DFT results

| formula | space group | case | method | strain energy per atom [meV/atom] | half-trace of the in-plane stress tensor (compression negative) [GPa] |
|---|---|---|---|---|---|
| Nb2SbO7F | Cmmm | +3% biaxial strain in the (001) plane | SevenNet-l3i5 (machine-learned potential) | 31.51 | 12.26 |